Relaxed structures from a DFT study of these cases:
- bis(ethylcyclopentadienyl)ruthenium adsorbed on a full inhibitor layer of (dimethylamino)dimethyl(octyl)silane (bound by SiMe2(nOct)(NMe2) + H* → SiC10H23* + C2H7N; 2.8 per nm²) on amorphous SiO2 with 4.1 OH per nm²
- the reaction O-[C10H23Si]* + Ru(EtCp)2 → O-Ru(EtCp)* + [C10H23Si]EtCp (Ru(EtCp)2 = bis(ethylcyclopentadienyl)ruthenium) at a full inhibitor layer of (dimethylamino)dimethyl(octyl)silane (bound by SiMe2(nOct)(NMe2) + H* → SiC10H23* + C2H7N; 2.8 per nm²) on amorphous SiO2 with 4.1 OH per nm²
- the reaction O-H* + Ru(EtCp)2 → O-Ru(EtCp)* + EtCpH (Ru(EtCp)2 = bis(ethylcyclopentadienyl)ruthenium) at a full inhibitor layer of (dimethylamino)dimethyl(octyl)silane (bound by SiMe2(nOct)(NMe2) + H* → SiC10H23* + C2H7N; 2.8 per nm²) on amorphous SiO2 with 4.1 OH per nm²
- bis(ethylcyclopentadienyl)ruthenium adsorbed on a full inhibitor layer of (dimethylamino)dimethyl(octyl)silane (bound by SiMe2(nOct)(NMe2) + H* → SiC10H23* + C2H7N; 2.8 per nm²), less one molecule per cell, on amorphous SiO2 with 4.1 OH per nm²
- the reaction O-H* + Ru(EtCp)2 → O-Ru(EtCp)* + EtCpH (Ru(EtCp)2 = bis(ethylcyclopentadienyl)ruthenium) at a full inhibitor layer of (dimethylamino)dimethyl(octyl)silane (bound by SiMe2(nOct)(NMe2) + H* → SiC10H23* + C2H7N; 2.8 per nm²), less one molecule per cell, on amorphous SiO2 with 4.1 OH per nm²
- the reaction O-[C10H23Si]* + Ru(EtCp)2 → O-Ru(EtCp)* + [C10H23Si]EtCp (Ru(EtCp)2 = bis(ethylcyclopentadienyl)ruthenium) at a full inhibitor layer of (dimethylamino)dimethyl(octyl)silane (bound by SiMe2(nOct)(NMe2) + H* → SiC10H23* + C2H7N; 2.8 per nm²), less one molecule per cell, on amorphous SiO2 with 4.1 OH per nm²

They can include metastable forms and reference structures, such as a clean host or a free molecule. Learned potentials proposed many of the starting structures, and made any amorphous part.

A slab (C54H118O60RuSi33), relaxed in r2SCAN+rVV10 with the first 34 atoms held:
266
Lattice="12.0481 0 0 -0.1842 12.0409 0 0 0 35" pbc="T T F"
H 6.495 8.504 6
H 1.397 2.37 6.221
H 5.891 4.253 6.189
H 11.44 11.547 6.236
O 0.269 11.591 6.618
O 0.771 2.226 6.933
O 8.161 3.645 7.092
H 10.633 4.226 7.212
Si 6.606 3.958 7.436
Si 6.571 8.685 7.449
Si 0.771 0.764 7.654
O 7.192 10.182 7.743
H 2.94 4.14 7.884
Si 9.444 3.98 8.027
O 5.941 2.668 8.148
O 7.549 7.546 8.092
O 5.076 8.57 8.086
O 2.237 0.405 8.21
O 6.488 5.182 8.481
O 9.145 0.083 8.704
O 11.695 0.874 8.784
O 9.067 5.368 8.81
O 3.884 10.753 8.875
O 9.703 2.679 8.951
Si 7.654 6.183 8.968
Si 7.948 10.878 9.001
Si 3.326 0.06 9.346
Si 10.2 1.178 9.301
Si 4.285 9.267 9.312
O 8.806 9.659 9.647
O 2.968 8.441 9.835
O 6.863 11.426 10.101
O 5.329 9.28 10.562
O 2.308 11.819 10.685
Si 3.013 4.301 9.33
O 3.019 5.897 9.46
O 4.472 1.164 9.661
Si 5.364 2.516 9.671
O 4.379 3.745 9.988
O 1.798 3.616 10.157
O 7.313 6.434 10.536
Si 2.852 7.022 10.575
O 6.518 2.629 10.825
O 10.312 1.081 10.906
Si 9.211 9.46 11.206
O 1.409 6.795 11.279
O 10.708 9.968 11.446
O 11.716 3.258 11.529
O 4.136 7.03 11.582
Si 1.281 3.323 11.667
O 8.997 7.953 11.728
Si 7.11 11.455 11.708
O 9.032 3.157 11.786
Si 10.446 2.345 11.923
Si 4.952 8.411 11.912
Si 7.592 2.437 12.029
Si 7.644 7.088 11.974
Si 1.987 0.306 12.122
O 7.881 0.851 12.114
O 8.22 10.37 12.085
O 1.959 1.938 12.21
O 0.295 11.843 12.297
O 6.396 8.008 12.509
O 1.648 4.583 12.654
Si 1.136 6.133 12.739
Si 11.425 10.605 12.744
O 5.863 11.166 12.698
O 3.927 9.25 12.841
O 7.9 6.028 13.16
O 11.658 6.201 13.294
O 0.305 9.39 13.277
O 2.705 11.628 13.266
O 10.739 1.823 13.412
O 7.147 2.806 13.555
O 1.922 7.167 13.738
O 10.354 11.231 13.799
Si 3.329 10.286 13.933
Si 1.141 8.487 14.329
Si 5.963 11.175 14.343
Si 10.331 0.673 14.471
Si 8.237 6.274 14.741
O 6.282 0.658 14.804
Si 7.394 1.817 14.838
Si 11.209 6.588 14.833
O 9.668 7.036 14.824
O 8.814 1.049 14.905
H 7.172 9.334 14.89
O 2.275 9.49 14.89
O 4.528 10.705 14.909
O 7.168 10.3 14.951
H 4.318 5.984 15.375
O 7.126 7.261 15.408
O 0.048 7.877 15.351
O 8.433 4.902 15.549
O 11.279 0.748 15.761
H 7.755 4.257 15.802
O 11.514 5.352 15.792
H 4.156 2.643 15.889
H 5.458 4.729 15.86
O 7.083 2.643 16.204
C 4.939 5.627 16.203
H 10.644 9.686 16.185
H 4.118 0.928 16.295
H 1.931 3.672 16.441
H 4.341 8.711 16.415
H 0.495 2.653 16.532
C 4.315 1.923 16.696
Si 6.115 6.983 16.717
H 9.188 10.515 16.731
H 1.374 10.949 16.736
H 4.268 5.33 17.014
C 10.239 10.325 16.971
C 1.059 3.43 17.054
C 5.152 8.517 17.118
H 5.774 9.413 17.164
Si 11.195 11.906 17.169
H 1.652 0.542 17.349
Si 0.018 4.946 17.295
H 7.181 11.987 17.292
Si 6.033 2.059 17.403
H 1.972 6.404 17.356
H 3.571 2.131 17.467
C 0.961 11.621 17.497
H 9.011 7.611 17.898
H 10.265 9.757 17.903
C 6.666 0.398 18.001
H 1.422 3.013 17.998
H 9.933 3.892 17.961
C 1.086 6.313 18.001
H 0.585 7.285 17.951
H 7.653 5.611 18.126
H 4.702 8.372 18.106
H 5.655 11.735 18.128
C 7.144 6.575 18.226
H 9.576 1.1 18.321
C 10.6 4.641 18.395
C 10.628 0.885 18.532
H 5.835 4.266 18.522
H 10.028 5.563 18.52
H 7.735 8.661 18.454
H 3.266 10.342 18.484
C 8.164 7.661 18.593
H 11.141 1.84 18.662
C 6.038 3.243 18.84
C 1.286 11.087 18.895
H 7.177 0.485 18.964
H 0.857 10.085 19.025
H 3.207 12.028 18.952
H 6.434 6.457 19.056
H 3.63 6.226 19.169
C 2.783 11.041 19.179
H 7.04 3.255 19.284
H 10.912 4.297 19.386
C 1.52 6.001 19.441
H 10.68 0.355 19.486
H 1.611 4.917 19.594
H 2.825 7.709 19.642
H 4.646 1.768 19.69
H 10.621 8.363 19.673
H 0.808 11.719 19.655
H 4.107 3.419 19.83
C 2.852 6.629 19.833
C 5.002 2.788 19.895
C 8.665 7.554 20.033
H 0.736 6.331 20.136
H 9.419 9.564 20.11
H 9.017 6.533 20.231
H 0.715 2.341 20.333
C 9.773 8.55 20.345
H 5.137 9.974 20.258
H 9.137 3.577 20.525
C 3.13 10.679 20.617
H 5.025 11.689 20.587
H 7.818 7.715 20.711
H 9.052 0.901 20.864
H 5.327 6.026 20.906
H 2.732 9.686 20.865
C 4.628 10.713 20.893
C 5.546 2.799 21.317
C 3.247 6.359 21.279
H 4.944 7.694 21.289
H 0.12 9.385 21.263
H 2.629 11.384 21.294
H 6.42 2.138 21.362
C 0.681 2.373 21.412
C 9.106 3.056 21.469
H 3.053 5.304 21.515
C 9.061 1.64 21.65
H 5.927 3.8 21.56
C 4.712 6.655 21.563
C 10.276 8.528 21.784
H 10.971 10.56 21.777
H 0.672 4.566 21.853
H 0.651 0.207 21.982
H 2.607 6.945 21.953
H 10.659 7.527 22.027
C 11.377 9.563 22.001
H 6.99 9.76 22.004
H 4.094 1.4 22.073
C 0.662 3.551 22.22
H 6.876 11.493 22.234
C 0.648 1.243 22.283
C 4.538 2.361 22.367
H 3.7 3.07 22.41
C 4.992 10.475 22.351
H 7.162 5.944 22.524
H 9.436 8.712 22.465
Ru 10.878 2.425 22.572
C 6.493 10.534 22.602
H 4.601 9.504 22.681
C 9.091 3.659 22.764
H 9.11 4.72 22.969
C 5.125 6.399 23.005
H 6.896 7.614 22.975
H 4.493 11.23 22.973
C 9.021 1.377 23.053
C 6.62 6.585 23.229
H 4.84 5.375 23.283
C -0.054 9.579 23.397
H 0.825 10.232 23.388
H 8.979 0.399 23.506
C 0.61 1.727 23.627
C 0.618 3.159 23.598
H 0.317 8.575 23.639
H 5.992 1.5 23.697
C 5.168 2.226 23.747
H 4.564 7.063 23.676
C 9.036 2.625 23.753
H 0.714 5.978 23.765
H 5.633 3.181 24.024
C 6.852 10.368 24.072
H 11.135 5.418 24.156
H 7.932 10.356 24.231
H 10.649 11.048 24.246
H 0.591 1.118 24.519
C 0.115 5.465 24.521
H 6.45 9.432 24.472
C 11.034 10.051 24.483
H 3.746 0.835 24.569
H 10.181 9.376 24.587
C 7.061 6.27 24.651
H 6.434 11.185 24.668
C 4.18 1.811 24.826
H 3.338 2.514 24.833
C 0.655 4.065 24.79
H 8.133 6.431 24.787
H 6.846 5.229 24.904
H 1.692 4.145 25.141
C 8.923 2.822 25.232
H 0.136 6.073 25.426
H 6.537 6.901 25.375
H 7.865 2.979 25.48
H 9.439 3.747 25.508
H 11.527 10.106 25.456
H 0.096 3.595 25.606
H 8.897 0.74 25.85
H 10.505 1.463 25.811
C 9.458 1.655 26.053
H 5.639 1.047 26.21
C 4.793 1.744 26.218
H 5.211 2.725 26.472
H 3.382 0.332 27.062
H 9.378 1.859 27.121
C 3.787 1.324 27.281
H 2.945 2.021 27.315
H 4.234 1.29 28.275

A slab (C54H118O60RuSi33), relaxed in r2SCAN+rVV10 with the first 34 atoms held:
266
Lattice="12.0481 0 0 -0.1842 12.0409 0 0 0 35" pbc="T T F"
H 6.495 8.504 6
H 1.397 2.37 6.221
H 5.891 4.253 6.189
H 11.44 11.547 6.236
O 0.269 11.591 6.618
O 0.771 2.226 6.933
O 8.161 3.645 7.092
H 10.633 4.226 7.212
Si 6.606 3.958 7.436
Si 6.571 8.685 7.449
Si 0.771 0.764 7.654
O 7.192 10.182 7.743
H 2.94 4.14 7.884
Si 9.444 3.98 8.027
O 5.941 2.668 8.148
O 7.549 7.546 8.092
O 5.076 8.57 8.086
O 2.237 0.405 8.21
O 6.488 5.182 8.481
O 9.145 0.083 8.704
O 11.695 0.874 8.784
O 9.067 5.368 8.81
O 3.884 10.753 8.875
O 9.703 2.679 8.951
Si 7.654 6.183 8.968
Si 7.948 10.878 9.001
Si 3.326 0.06 9.346
Si 10.2 1.178 9.301
Si 4.285 9.267 9.312
O 8.806 9.659 9.647
O 2.968 8.441 9.835
O 6.863 11.426 10.101
O 5.329 9.28 10.562
O 2.308 11.819 10.685
Si 3.013 4.3 9.33
O 3.018 5.896 9.461
O 4.472 1.164 9.661
Si 5.365 2.516 9.671
O 4.381 3.746 9.988
O 1.799 3.612 10.157
O 7.313 6.433 10.535
Si 2.851 7.022 10.575
O 6.518 2.627 10.827
O 10.314 1.082 10.905
Si 9.211 9.459 11.206
O 1.408 6.796 11.281
O 10.71 9.964 11.445
O 11.716 3.26 11.528
O 4.135 7.03 11.582
Si 1.281 3.322 11.666
O 8.998 7.952 11.726
Si 7.112 11.455 11.708
O 9.032 3.157 11.787
Si 10.447 2.347 11.922
Si 4.953 8.41 11.911
Si 7.593 2.435 12.031
Si 7.645 7.087 11.973
Si 1.986 0.304 12.122
O 7.885 0.85 12.114
O 8.22 10.368 12.085
O 1.956 1.936 12.211
O 0.297 11.836 12.299
O 6.397 8.006 12.508
O 1.652 4.581 12.652
Si 1.139 6.131 12.741
Si 11.424 10.601 12.745
O 5.866 11.168 12.7
O 3.93 9.249 12.842
O 7.904 6.026 13.158
O 11.664 6.193 13.303
O 0.297 9.384 13.286
O 2.707 11.628 13.266
O 10.741 1.824 13.41
O 7.152 2.803 13.558
O 1.926 7.167 13.736
O 10.348 11.23 13.793
Si 3.331 10.286 13.933
Si 1.142 8.483 14.332
Si 5.966 11.174 14.346
Si 10.337 0.672 14.469
Si 8.239 6.279 14.739
O 6.292 0.655 14.811
Si 7.4 1.817 14.844
Si 11.211 6.582 14.841
O 9.672 7.038 14.824
O 8.823 1.053 14.912
H 7.171 9.328 14.893
O 2.277 9.489 14.888
O 4.529 10.708 14.909
O 7.168 10.295 14.953
H 4.319 5.999 15.307
O 7.126 7.269 15.397
O 0.058 7.866 15.359
O 8.431 4.909 15.552
O 11.297 0.739 15.751
H 7.753 4.262 15.801
H 5.437 4.732 15.812
O 11.503 5.346 15.804
H 4.175 2.58 15.878
C 4.921 5.635 16.146
H 10.662 9.684 16.143
O 7.089 2.646 16.208
H 4.139 0.882 16.347
H 4.332 8.721 16.39
H 0.512 2.645 16.517
H 1.934 3.685 16.451
C 4.333 1.892 16.712
Si 6.096 6.981 16.689
H 9.219 10.494 16.747
H 1.424 10.99 16.685
H 4.23 5.344 16.943
C 10.277 10.306 16.953
C 1.06 3.423 17.053
C 5.131 8.511 17.1
H 5.755 9.404 17.176
Si 11.227 11.89 17.154
Si -0.002 4.924 17.305
H 7.173 11.978 17.3
H 1.67 0.555 17.368
Si 6.05 2.063 17.417
H 1.933 6.395 17.377
H 3.586 2.126 17.473
C 0.997 11.619 17.473
H 8.998 7.548 17.839
H 9.925 3.828 17.93
H 10.336 9.718 17.872
C 6.715 0.425 18.038
H 1.42 3 17.995
C 1.055 6.29 18.029
H 0.548 7.26 17.996
H 7.597 5.583 18.107
H 4.665 8.345 18.077
C 7.113 6.559 18.201
H 9.607 1.07 18.306
H 5.71 11.777 18.253
C 10.567 4.59 18.381
H 7.761 8.63 18.423
H 3.339 10.375 18.418
C 10.662 0.869 18.515
H 5.746 4.272 18.472
H 9.972 5.5 18.487
H 11.169 1.829 18.626
C 8.166 7.617 18.55
C 6.017 3.277 18.828
C 1.331 11.03 18.847
H 0.939 10.008 18.925
H 7.295 0.547 18.958
H 6.405 6.467 19.035
H 3.219 12.035 18.965
C 2.828 11.024 19.141
H 3.618 6.142 19.165
H 7.02 3.374 19.259
H 10.858 4.255 19.382
H 10.724 0.358 19.478
C 1.508 5.961 19.46
H 1.59 4.874 19.601
H 2.847 7.645 19.628
H 10.695 8.127 19.554
H 0.824 11.604 19.635
H 4.604 1.811 19.668
C 2.856 6.567 19.832
C 5.018 2.8 19.911
H 4.15 3.47 19.936
C 8.693 7.486 19.978
H 9.612 9.428 20.015
H 0.741 6.293 20.172
H 8.97 6.442 20.176
H 5.192 9.93 20.21
H 0.873 1.932 20.321
H 9.264 2.724 20.288
C 9.886 8.39 20.25
C 3.174 10.608 20.564
H 5.063 11.633 20.6
H 7.88 7.716 20.678
H 2.783 9.603 20.77
H 5.316 5.859 20.882
C 4.667 10.643 20.861
H 0.382 8.848 21.125
H 9.281 0.169 21.166
H 5.024 7.554 21.223
H 6.475 2.004 21.274
C 9.235 2.406 21.318
C 5.632 2.707 21.301
C 3.262 6.309 21.279
H 2.662 11.28 21.264
C 0.829 2.046 21.394
H 3.017 5.272 21.544
C 4.746 6.537 21.531
H 11.422 10.232 21.5
H 6.069 3.676 21.576
H 0.709 4.264 21.661
C 10.425 8.339 21.674
C 9.25 1.055 21.782
C 11.668 9.211 21.825
H 2.665 6.944 21.948
H 10.67 7.302 21.942
H 7.005 9.648 21.982
H 4.18 1.318 22.078
C 0.745 3.282 22.106
H 0.711 11.975 22.136
C 5.002 10.352 22.316
H 6.891 11.369 22.292
C 0.842 0.989 22.353
C 4.646 2.268 22.372
H 3.82 2.99 22.44
H 9.146 4.339 22.448
H 9.641 8.662 22.369
Ru 11.015 2.098 22.537
C 9.174 3.258 22.464
H 7.186 5.75 22.504
H 4.6 9.37 22.601
C 6.496 10.395 22.605
H 6.984 7.447 22.878
C 5.168 6.303 22.974
H 4.49 11.084 22.955
C 9.202 1.079 23.208
C 6.67 6.442 23.181
C 0.213 9.265 23.23
H 1.177 9.785 23.186
H 4.851 5.297 23.283
H 0.746 5.822 23.445
C 0.709 2.999 23.511
C 9.153 2.443 23.643
H 4.638 7.004 23.633
H 0.436 8.246 23.568
H 6.118 1.379 23.665
C 0.768 1.575 23.653
C 5.302 2.112 23.736
H 11.167 5.253 23.82
H 9.197 0.213 23.852
H 11.107 10.971 23.905
H 5.781 3.061 24.014
C 6.821 10.159 24.073
C 0.131 5.357 24.219
C 11.361 9.962 24.245
H 7.898 10.12 24.253
H 6.393 9.215 24.422
H 10.428 9.415 24.396
H 3.872 0.735 24.564
H 0.769 1.037 24.591
C 0.695 4 24.623
C 7.105 6.181 24.615
H 8.187 6.277 24.733
H 6.406 10.958 24.695
C 4.331 1.697 24.83
H 3.503 2.416 24.871
H 6.825 5.172 24.929
H 1.722 4.135 24.99
C 9.026 2.919 25.055
H 9.517 3.893 25.148
H 0.101 6.038 25.07
H 11.85 10.048 25.217
H 7.964 3.095 25.269
H 6.631 6.883 25.305
H 0.126 3.59 25.463
H 10.629 1.713 25.872
H 9.027 1.007 26.084
C 9.584 1.946 26.086
H 5.811 0.882 26.16
C 4.973 1.588 26.206
H 5.409 2.557 26.477
H 3.567 0.168 27.043
H 9.518 2.364 27.091
C 3.986 1.149 27.279
H 3.153 1.853 27.352
H 4.455 1.083 28.263

A slab (C54H118O60RuSi33), relaxed in r2SCAN+rVV10 with the first 34 atoms held:
266
Lattice="12.0481 0 0 -0.1842 12.0409 0 0 0 35" pbc="T T F"
H 6.495 8.504 6
H 1.397 2.37 6.221
H 5.891 4.253 6.189
H 11.44 11.547 6.236
O 0.269 11.591 6.618
O 0.771 2.226 6.933
O 8.161 3.645 7.092
H 10.633 4.226 7.212
Si 6.606 3.958 7.436
Si 6.571 8.685 7.449
Si 0.771 0.764 7.654
O 7.192 10.182 7.743
H 2.94 4.14 7.884
Si 9.444 3.98 8.027
O 5.941 2.668 8.148
O 7.549 7.546 8.092
O 5.076 8.57 8.086
O 2.237 0.405 8.21
O 6.488 5.182 8.481
O 9.145 0.083 8.704
O 11.695 0.874 8.784
O 9.067 5.368 8.81
O 3.884 10.753 8.875
O 9.703 2.679 8.951
Si 7.654 6.183 8.968
Si 7.948 10.878 9.001
Si 3.326 0.06 9.346
Si 10.2 1.178 9.301
Si 4.285 9.267 9.312
O 8.806 9.659 9.647
O 2.968 8.441 9.835
O 6.863 11.426 10.101
O 5.329 9.28 10.562
O 2.308 11.819 10.685
Si 3.012 4.3 9.33
O 3.019 5.896 9.46
O 4.473 1.164 9.662
Si 5.365 2.516 9.671
O 4.378 3.745 9.988
O 1.797 3.615 10.158
O 7.312 6.435 10.535
Si 2.853 7.022 10.575
O 6.518 2.633 10.828
O 10.31 1.078 10.905
Si 9.208 9.46 11.207
O 1.411 6.796 11.28
O 10.707 9.965 11.444
O 11.715 3.25 11.531
O 4.137 7.03 11.581
Si 1.28 3.321 11.667
O 8.994 7.954 11.73
Si 7.108 11.456 11.707
O 9.034 3.154 11.79
Si 10.446 2.338 11.927
Si 4.953 8.41 11.912
Si 7.592 2.438 12.032
Si 7.644 7.086 11.975
Si 1.985 0.305 12.121
O 7.877 0.853 12.113
O 8.219 10.372 12.087
O 1.96 1.937 12.211
O 0.292 11.843 12.289
O 6.396 8.006 12.512
O 1.643 4.581 12.654
Si 1.133 6.132 12.737
Si 11.433 10.598 12.738
O 5.857 11.169 12.692
O 3.926 9.247 12.842
O 7.9 6.018 13.154
O 11.651 6.208 13.281
O 0.322 9.385 13.257
O 2.698 11.624 13.267
O 10.74 1.811 13.414
O 7.154 2.806 13.561
O 1.919 7.158 13.743
O 10.371 11.215 13.807
Si 3.323 10.283 13.933
Si 1.139 8.483 14.324
Si 5.951 11.183 14.337
Si 10.335 0.658 14.472
Si 8.236 6.25 14.738
O 6.267 0.668 14.796
Si 7.401 1.806 14.835
Si 11.204 6.588 14.823
O 9.66 7.026 14.824
O 8.808 1.014 14.885
H 7.159 9.343 14.88
O 2.273 9.484 14.891
O 7.157 10.308 14.945
O 4.521 10.708 14.909
O 0.032 7.886 15.34
H 4.302 5.867 15.395
O 7.11 7.211 15.413
O 8.458 4.872 15.531
O 11.269 0.746 15.773
H 7.787 4.231 15.808
O 11.53 5.348 15.771
H 5.471 4.648 15.906
H 4.237 2.505 16.093
O 7.134 2.62 16.217
C 4.938 5.546 16.227
H 10.564 9.698 16.226
H 1.984 3.669 16.407
H 4.318 8.644 16.368
H 0.548 2.646 16.482
H 4.208 0.814 16.58
Si 6.093 6.928 16.714
H 1.338 10.875 16.727
H 9.132 10.571 16.769
C 4.443 1.823 16.922
C 1.106 3.421 17.011
C 10.178 10.355 17.008
H 4.28 5.259 17.053
C 5.118 8.462 17.085
H 5.736 9.361 17.131
H 7.071 11.77 17.093
Si 11.188 11.905 17.182
H 1.666 0.463 17.347
Si 0.051 4.928 17.263
H 1.983 6.417 17.319
Si 6.215 1.973 17.487
C 0.944 11.557 17.488
H 3.753 2.078 17.73
H 9.966 3.866 17.898
H 0.58 7.272 17.917
H 8.965 7.587 17.9
H 10.193 9.796 17.945
C 6.922 0.306 17.958
H 1.46 2.998 17.955
C 1.101 6.31 17.967
H 7.625 5.567 18.127
H 4.653 8.33 18.067
C 7.111 6.528 18.231
H 9.753 1.376 18.279
C 10.638 4.591 18.363
H 10.073 5.512 18.529
H 7.681 8.617 18.479
H 3.224 10.242 18.518
H 5.969 11.756 18.463
H 7.768 0.395 18.644
C 10.703 0.919 18.568
C 8.123 7.619 18.603
H 11.386 1.726 18.843
H 5.683 3.993 18.8
C 1.246 11.009 18.887
H 3.173 11.936 18.947
C 6.284 3.094 18.978
H 0.812 10.006 19.001
H 6.397 6.4 19.056
H 7.3 3.435 19.204
H 3.647 6.368 19.198
C 2.737 10.959 19.192
H 10.948 4.2 19.337
C 1.548 6.018 19.405
H 10.529 0.315 19.464
H 1.731 4.943 19.538
H 2.733 7.813 19.584
H 0.755 11.631 19.646
H 10.585 8.33 19.666
C 2.822 6.745 19.818
H 4.81 1.76 19.854
C 8.639 7.5 20.035
H 0.735 6.267 20.1
C 5.716 2.301 20.163
H 9.002 6.48 20.213
H 9.385 9.513 20.158
H 5.057 9.872 20.269
H 6.436 1.526 20.45
C 9.745 8.494 20.356
H 4.98 11.6 20.523
C 3.077 10.631 20.641
H 9.013 1.55 20.717
H 7.799 7.641 20.727
H 9.249 4.231 20.789
H 2.662 9.654 20.922
C 4.579 10.647 20.884
H 5.254 6.128 21.016
H 0.826 3.76 21.163
H 4.582 3.838 21.154
H 0.552 1.074 21.262
C 3.174 6.554 21.289
H 4.915 7.83 21.255
H 0.099 9.306 21.268
H 2.595 11.366 21.3
C 5.363 3.108 21.404
C 8.967 2.165 21.603
C 9.1 3.586 21.64
H 2.941 5.522 21.585
C 4.639 6.826 21.599
H 6.237 3.68 21.739
C 10.264 8.421 21.787
H 2.532 7.193 21.91
H 6.967 9.715 21.942
H 10.98 10.448 21.908
C 0.646 3.17 22.049
H 10.636 7.407 21.99
C 11.379 9.432 22.041
H 4.057 1.569 22.143
C 0.503 1.751 22.102
H 6.88 11.459 22.051
C 4.995 10.478 22.336
C 4.875 2.197 22.523
H 9.432 8.587 22.481
C 6.507 10.535 22.509
H 6.994 6.011 22.707
H 4.613 9.53 22.734
H 5.687 1.511 22.8
Ru 10.707 2.686 22.815
C 8.759 1.708 22.939
H 0.387 5.757 22.922
H 4.531 11.269 22.939
C 8.977 4 23.001
H 6.857 7.729 23.014
C 4.989 6.665 23.072
H 8.622 0.681 23.24
C 6.486 6.75 23.337
C 0.519 3.695 23.376
H 9.018 5.018 23.359
H 4.619 5.694 23.421
C -0.01 9.328 23.413
C 0.286 1.384 23.464
H 3.578 3.614 23.476
H 0.436 8.332 23.522
H 0.824 10.037 23.459
H 4.461 7.422 23.667
H 0.153 0.38 23.837
C 8.764 2.841 23.816
C 4.391 2.934 23.76
C 0.683 5.129 23.769
H 1.751 5.331 23.93
C 6.941 10.471 23.967
H 8.029 10.465 24.072
C 0.298 2.579 24.248
H 5.201 3.564 24.151
H 3.086 1.378 24.453
H 6.558 9.568 24.451
H 10.591 10.561 24.46
H 6.552 11.329 24.523
H 10.301 8.83 24.629
C 11.084 9.59 24.573
C 6.85 6.517 24.797
C 3.89 2.006 24.857
H 10.887 5.339 24.878
C 11.953 5.531 25.015
H 7.925 6.621 24.969
H 6.558 5.514 25.117
H 4.695 1.321 25.157
H 0.041 6.591 25.235
H 0.177 2.63 25.319
C 8.496 2.836 25.287
H 7.413 2.936 25.443
H 6.341 7.232 25.449
H 11.608 9.592 25.53
H 8.503 0.688 25.621
H 8.949 3.728 25.73
H 2.607 3.466 25.758
H 10.067 1.465 25.862
H 0.236 4.968 25.889
C 8.991 1.586 26.005
C 3.374 2.752 26.08
H 4.186 3.35 26.51
H 1.975 1.232 26.728
H 8.785 1.643 27.074
C 2.799 1.822 27.139
H 3.556 1.12 27.497
H 2.42 2.372 28.002
